Calculated properties

Within r2SCAN+rVV10, the reaction [C3H7O]* + HfCl4 → Cl* + [C3H7O]HfCl3 at a full inhibitor layer of isopropanol (bound by iPrOH + OH* → C3H7O* + H2O; 5.0 per nm²) on OH-terminated amorphous HfO$_2$ (6.7 OH nm⁻²) (in-plane cell area 1.19 nm²) (remark: one patch of a glass that a learned potential made; other bonds change too) is found to have a shorter reacting Hf–O bond distance at the saddle point of 1.88 Å, a longer reacting Hf-O distance at the transition state of 5.04 Å, a shorter reacting Cl–Hf bond distance at the saddle point of 2.57 Å and a longer reacting Cl-Hf distance at the transition state of 3.17 Å.